Calculated properties

With revPBE, we obtain for L10 VIr [P4/mmm] a lowest zone-center optical phonon frequency (negative if imaginary) of 163.4 1/cm.

With MACE-MPA-0 (machine-learned potential), we obtain for Pb2LaRbO6 [#123] a lowest zone-center optical phonon frequency (negative if imaginary) of -71.54 1/cm.

Calculations on Rb5Cl4I [#123] (lattice parameters set to Cs5Cl4I values) with DFT (PBE) yield a lowest zone-center optical phonon frequency (negative if imaginary) of -27.18 1/cm.

With MACE-MPA-0 (machine-learned potential), we obtain for Ga2PAs [#31] (biaxially strained by -1% in the (001) plane) a lowest zone-center optical phonon frequency (negative if imaginary) of 74.64 1/cm.